low quartz (silicon dioxide), Ge_Si-F_i pair, charge 0, spin 1/2, about C1 symmetry, nucleus: Si with 4 O at 1.60 to 1.63 Å, 2.93 Å from the atom with the most spin | DD-PBE0 on HSE06 geometries (remark: HSE06, which gave the structure, may spread the hole too far; the isotropic part lacks core polarization) | ²⁹Si isotropic hyperfine coupling constant 0.86 MHz | axial spin-dipolar term b of the ²⁹Si A-tensor (A∥ = a_iso + 2b) -0.59 MHz
amorphous mixed oxide of indium, gallium and zinc in the atomic proportions 2:3:1, H atom (of a hydroxyl; nearest O at 0.979 and 1.96 Å; its O has Ga at 1.91 Å (which has 5 O), In at 2.16 Å (6 O)) at interstitial H (charge +1; as a hydroxyl; nearest metals Ga at 2.4 Å, Ga at 2.7 Å, In at 2.7 Å, Zn at 2.8 Å and Ga at 2.9 Å) | LAK on r²SCAN geometries (remark: such values missed their lab check, which had only other elements; a learned potential made the glass) | C_Q(²H) 0.251 MHz | EFG asymmetry parameter η 0.09
Sc at a (10-12)[1-210] STGB in hcp Ru, on Ru sites, solute coverage 5.84 atoms/nm² | PBEsol + Landauer transport (remark: the same calculation in r2SCAN missed its lab check on pure metals' clean boundaries; may not be converged) | excess specific resistance relative to the clean boundary 0.109 fΩ m² | area-specific resistance 0.653 fΩ m² | average reflection probability R 53.1 % | area-normalized Landauer conductance 0.8126 ×10¹⁵ S/m²
amorphous mixed oxide of indium, gallium and zinc in the atomic proportions 4:1:1, metal atom (of those within 4 Å) whose 1s level changes most at interstitial H (charge +1) | HSE06 on r²SCAN geometries (remark: such values missed their lab check, which had only other elements; a learned potential made the glass; some sites aren't minima in HSE06; some sites include a lasting rearrangement of the glass) | average magnitude of C_Q = e²qQ/h for ¹¹⁵In over 13 sites where the species is In 213 MHz | smallest ¹¹⁵In NMR quadrupolar coupling magnitude C_Q among 13 sites where the atom in question is indium 83 MHz | maximum magnitude of the ¹¹⁵In quadrupolar coupling constant C_Q over 13 In sites 336 MHz | standard deviation (1σ) of the magnitude of the ¹¹⁵In quadrupolar coupling constant C_Q over 13 In sites 84 MHz | 6-site mean of the magnitude of C_Q = eQV_zz/h for In-115 bound to 5 O 248 MHz | 7-site mean of the magnitude of C_Q = eQV_zz/h for In-115 bound to 6 O 184 MHz
reactant adduct in the vapor-phase ligand-exchange step MoO2F2 + Al(CH3)2Cl → MoO2ClF + Al(CH3)2F, spin-zero state | r²SCAN-D4//ωB97X-D3(BJ) (remark: not checked against measurements) | relative enthalpy at 298 K (vs. separated reactants) -99.7 kJ mol⁻¹
non-crystalline InGaZnO4 carrying 6.9 OH per nm² of surface, surface Zn atom (bonded to 4 O, and to O of the adsorbate; 2.5 Å below the adsorbate-free surface's top heavy atom) beside reacted CO (turned into CHO2 (with OH from the slab, on In and Zn)), surface coverage 0.86 nm⁻² | PBEsol ΔSCF on r²SCAN+rVV10 geometries (remark: its lab check passed, but had no case like this; one small patch, and a learned potential made the glass; the surface is metastable, as it has a lower form; other products may be lower) | Zn 2p3/2 CLS relative to the substrate component 0.10 eV
Ga in place of one Mo atom in the top plane of the Mo(110) surface | rev-vdW-DF2 | height of the gallium atom over the uppermost atoms of the pristine surface 0.25 Å | deviation of the gallium atom from the regular lattice position 0.25 Å | minimum Ga–Mo interatomic distance 2.79 Å | net Bader charge of Ga -0.23 e | largest host-lattice atomic displacement u_max 0.07 Å
non-crystalline In-Ga oxide of metal composition In:Ga = 1:2, In atom (bonded to 5 O; to 6 O without the defect; 2.33 Å from the defect) at an O vacancy holding one H (charge +1; as H on metal; the missing O was bonded to 1 In and 2 Ga; nearest metals Ga at 1.9 Å, Ga at 2.0 Å, In at 2.3 Å, In at 3.3 Å and Ga at 3.5 Å) | DFT-r2SCAN (remark: such values missed their lab check, which had only other elements; a learned potential made the glass) | ¹¹⁵In NQCC (C_Q) 349 MHz | EFG asymmetry parameter η 0.38
tantalum at the Σ5 (210)[001] symmetric tilt grain boundary in fcc iridium, Γ = 1/0.83 atoms/nm² | DFT-PBEsol (remark: the same calculation in r2SCAN missed its lab check) | min E_seg vs. substitutional solute in bulk Ir (E_seg < 0: segregation favored) -0.18 eV
(0001) surface of rhenium carrying 5.7 Cl per nm² on the terrace, etch step *ReCl2 + *Cl → ReCl3(g) (the Re is an adatom, and takes Cl from the terrace), A = 1.05 nm² per surface cell | transition-state theory on RPBE//r²SCAN+rVV10 (remark: not checked against measurements; the products lie above the transition state) | log10(k/s⁻¹) for barrier crossing at 25 °C -3.4 | log10(k/s⁻¹) for barrier crossing at 250 °C 3.5 | log10(k/s⁻¹) for barrier crossing at 600 °C 7.1
amorphous mixed oxide of indium, gallium and zinc in the atomic proportions 2:2:1, Ga atom (bonded to 4 O at 1.82 to 1.85 Å), defect-free, melt-quenched sample 8 | HSE06 on r²SCAN geometries (remark: such values missed their lab check; a learned potential made the glass) | gallium-71 quadrupolar coupling C_Q 14.2 MHz
amorphous In-Zn oxide (In:Zn = 1:2), Zn atom (bonded to 5 O; 3.29 Å from the defect) at interstitial H (charge +1; as a hydroxyl; nearest metals Zn at 2.5 Å, Zn at 2.6 Å, In at 2.6 Å, In at 2.6 Å and Zn at 2.8 Å) | DFT-r2SCAN (remark: such values missed their lab check; a learned potential made the glass) | ⁶⁷Zn quadrupolar coupling constant C_Q -17.6 MHz | EFG asymmetry parameter η 0.17
gaseous PClBr2, name: dibromochlorophosphine | r²SCAN-D4//ωB97X-D3(BJ) (remark: this method's mean absolute error is over its lab check's limit) | vertical IP 9.75 eV
neutral Se atom interacting with a neutral Br atom in vacuum, in the lowest electronic state located | scalar-relativistic r²SCAN | highest occupied one-electron energy level at an internuclear separation of 2.2 Å -5.65 eV
interstitial O in amorphous In-Ga-Zn oxide (In:Ga:Zn = 3:2:1), at a site where it rests at charge 0 as a peroxide ion, with O bonded to In at 2.13 Å, In at 2.27 Å, and O bonded to In at 2.23 Å, In at 2.25 Å, In at 2.34 Å | DD-PBE0 (remark: a learned potential made the glass; not checked against measurements, and a related check on crystals missed; a single hole may be bound too weakly; one site in one model) | charge-state transition level (0/1-) under the CBM 1.02 eV | charge-state transition level (1-/2-) under the CBM 1.72 eV | charge-state transition level (0/1-) referenced to the VBM 2.31 eV | charge-state transition level (1-/2-) referenced to the VBM 1.61 eV
hafnium zirconate in Pc, interstitial W (W_i) diffusion, an ordered alloy, path: the lowest for long-range travel along one line, charge +2 | DFT-PBEsol (remark: a rival form or path lies close; not checked against measurements) | volume of migration, defined as +∂E_m/∂p -3.7 Å3 | strain derivative of the migration barrier for biaxial strain in the (001) plane (tensile positive) 195 meV/% | change in migration barrier per unit tensile strain, uniaxial stress along [100] -14 meV/%
amorphous Ta2O5 with 4.7 OH per nm², reaction Ru(dmbd)(CO)3 → Ru(dmbd)(CO)2* + CO (Ru(dmbd)(CO)3 = tricarbonyl(2,3-dimethylbutadiene)ruthenium), 1.27 nm² cell | rev-vdW-DF2//r²SCAN+rVV10 (remark: not checked against measurements; one patch of a glass that a learned potential made; other bonds change too; the slab has a lower form) | adsorbed-product state energy with respect to the isolated reactants 0.25 eV | reaction energy including product desorption, relative to the separated reactants 0.47 eV | gaseous product desorption energy 0.22 eV
adlayer of CH3O on silicon-terminated RhSi (011) of MnP prototype (lattice constants b < a < c), lateral cell area: 1.58 nm² | rev-vdW-DF2 (remark: not checked against measurements) | average formation energy ΔE_form per adsorbed species at 0.6 adsorbates/nm², with gaseous CH4, H2O and H2 as references -0.18 eV | average formation energy ΔE_form per adsorbed species at 2.5 adsorbates/nm², with gaseous CH4, H2O and H2 as references -0.17 eV | average formation energy ΔE_form per adsorbed species at 5.1 adsorbates/nm², with gaseous CH4, H2O and H2 as references -0.17 eV
the gas-phase reaction [LaEt3]2 → 2 LaEt3 | a collision-limit estimate on r²SCAN-D4//PBE0-D3(BJ) (remark: not checked against measurements) | upper bound on log10(k∞/s⁻¹) at 200 °C -1.4 | upper bound on log10(k∞/s⁻¹) at 300 °C 2.1 | upper bound on log10(k∞/s⁻¹) at 400 °C 4.6
aqueous-phase complex formation equilibrium [Au(H2O)4]³⁺ + C2H2N3⁻ ⇄ [Au(C2H3N3)(OH)(H2O)2]²⁺ + H2O, ligand, in any protonation state: 1,2,4-triazole | ωB97M-V/SMD//B3LYP-D4 with 12 explicit outer waters plus a DLPNO-CCSD(T) correction found without them (remark: the same calculation in ωB97M-V/SMD missed its lab check; the method's mean absolute error on like measurements is 2.3 log units) | log₁₀ K_bind (25 °C) 23.8
atomic H adsorbed on bare NiSi(010), in the setting Pnma, whose b is the shortest axis, coverage of 0.89 nm⁻² | rev-vdW-DF2 (remark: not checked against measurements; may include a relaxation of the slab itself; the thin slab distorts; the surface is metastable, as it has a lower form) | adsorption energy E_ads (negative = exothermic) -2.95 eV | adsorption energy relative to ½ H2 -0.52 eV
Co_2/CH3–Si(111) (one CH3 on each top-layer Si atom), best structure from the search, no reaction with the substrate | DFT-PBEsol (remark: the same calculation in r2SCAN+rVV10 missed its lab check; may include a change of the surface itself; an atom lies within the surface; a much lower form may have been missed; the flat form isn't level) | energy per metal atom referenced to the bulk phase of the metal 0.95 eV | E_bind per atom, free-atom reference (positive = stable) 4.87 eV
ferroelectric orthorhombic hafnium dioxide, Fe_i center, in the most stable geometry along its diffusion pathway | DFT-PBEsol (remark: a rival form or path lies close; the supercell may bias an open shell's anisotropy; not checked against measurements) | lowest principal elastic dipole moment at charge +3 and E_F = E_v (positive sign: defect expands the lattice) 11.5 eV | middle principal elastic dipole moment at charge +3, Fermi level at VBM (sign convention: positive expands the crystal) 14.3 eV | maximum eigenvalue of the elastic dipole tensor P_ij for q = +3 and E_F = E_VBM (positive = expansive) 32.7 eV
CH3C(CH2)(CH3)N(a) → CH3C(CH3)N(a) + CH2(a) at the Si-terminated Mo3Si(110) surface | optB88-vdW//rev-vdW-DF2 (remark: the same calculation in rev-vdW-DF2 missed its lab check) | activation energy from the adsorbed reactant 1.34 eV
a parallel bilayer of WSe2 in AbA BcB stacking, sites lettered from the bottom, anions in capitals, doped by two symmetric gates, carriers at 300 K, atoms held fixed, steps are vacuum above minus below, each extrapolated to the plane midway between the outermost atoms | DFT (LDA) (remark: the same calculation in r2SCAN+rVV10 missed its lab check) | electrostatic potential step at p = 3×10¹³ cm⁻² -49.3 mV | electrostatic potential step at p = 1×10¹³ cm⁻² -61.3 mV | electrostatic potential step at p = 0.3×10¹³ cm⁻² -65.1 mV | built-in potential step without free carriers -66.7 mV | potential step at an n-type carrier density of 0.3×10¹³ cm⁻² -62.5 mV | potential step at an n-type carrier density of 1×10¹³ cm⁻² -53.7 mV
rutile titania, Fe_Ti center, charge +2, spin 2, about Cs symmetry, nucleus: O with 1 Fe at 1.76 Å and 2 Ti at 2.08 to 2.18 Å, 1.76 Å from the atom with the most spin, mean of 2 alike | PBEsol on HSE06 geometries | ¹⁷O hyperfine coupling (A_xx + A_yy + A_zz)/3 -3.57 MHz | anisotropic ¹⁷O hyperfine coupling constant b (A∥ = a + 2b) -8.32 MHz | ¹⁷O quadrupolar coupling constant C_Q -3.92 MHz | net unpaired spin inside the atomic Voronoi polyhedron 0.287 electrons
prereaction complex for gas-phase formation of Rh(SiH3)2Cl(PF3)2 from RhCl(PF3)2 and Si2H6 by oxidative addition (OA), spin-zero state | PW6B95-D3(BJ)//ωB97X-D3(BJ) (remark: not checked against measurements) | relative enthalpy at 298 K (vs. separated reactants) -97.1 kJ mol⁻¹
amorphous Ga2O3 (a-Ga2O3), O atom (neighbours Ga at 1.86 Å (which has 4 O), Ga at 2.01 Å (4 O), Ga at 2.05 Å (5 O), Ga at 2.29 Å (4 O); 2.35 Å from the defect) at an O vacancy holding one H (charge 0; as H on metal; the missing O was bonded to 3 Ga; nearest metals Ga at 1.7 Å, Ga at 1.9 Å, Ga at 2.1 Å, Ga at 2.8 Å and Ga at 3.1 Å) | LAK on r²SCAN geometries (remark: not checked against measurements; a learned potential made the glass; this form is never the stable one in HSE06) | ¹⁷O isotropic hyperfine coupling constant -210 MHz | ¹⁷O hyperfine tensor eigenvalue closest to zero -194 MHz | principal ¹⁷O HFCC (middle in magnitude) -195 MHz | largest-magnitude principal value of the ¹⁷O hyperfine tensor -240 MHz
non-crystalline Al2O3 with 7.2 surface OH groups per square nanometer, inhibitor layer of butylphosphonic acid (bound by BuPO3H2 + OH* → PC4H10O3* + H2O), grafting density 0.9 molecules/nm², 1.11 nm² simulation cell | r²SCAN+rVV10 (remark: one patch of a glass that a learned potential made; the slab has a lower form) | slab E_HOMO (vacuum level = 0) -6.17 eV | E_LUMO of the slab relative to E_vac -1.58 eV
Ti-substituted Pca2₁ ZrO2, 6.25% of cation sites, (001) film, +2% biaxial strain, one Zr30Ti2O64 SQS, lowest-barrier unconstrained switching path found, 32 f.u. | r²SCAN+rVV10 (remark: not checked against measurements; the path passes a structure below both polar states; its saddle is one of uniform reversal) | ferroelectric switching barrier 4.6 meV per formula unit
dimerized Si0.5Ge0.5(100) with OH at the Si end and H at the Ge end of each dimer, on alternating sides of the row, etch step (*Ge)(*GeH)(*Si)Si(OH) + HF(g) + HF(g) → (*Ge)(*GeH)SiF(OH) + *SiH + HF(g) (HF breaking the Si-Si back bond, with a second HF as the proton's relay), initial d(Si–O) = 1.66 Å, d(Si–Si) = 2.36 Å, d(Si–Ge) = 2.40 and 2.47 Å at the reacting Si, 2.36 Å bond cleaved, 1.22 nm² supercell | r²SCAN+rVV10 (remark: not checked against measurements; a better way to the gas may need less; one random arrangement of the alloy) | E_des of the gaseous product 0.50 eV
SiC in F-43m, N on C's site at the Si core of the Lomer edge dislocation, Burgers vector 1/2⟨110⟩, line along ⟨110⟩, glide plane (001), core structure: 5/7 ring, one defect per 12.3 Å of line | DFT-r2SCAN (remark: the crystal between the cell's cores is strongly sheared) | distance between N and its closest neighboring atom at the core, charge +1 1.81 Å | Loewdin partial charge of the nitrogen atom at the dislocation core, for overall defect charge +1 -0.87 e | distance of the lowest-energy site from the dislocation core centre, charge state +1 3.5 Å | excess Voronoi volume of its most stable site in the clean dislocation core, for charge state +1 -8.1 %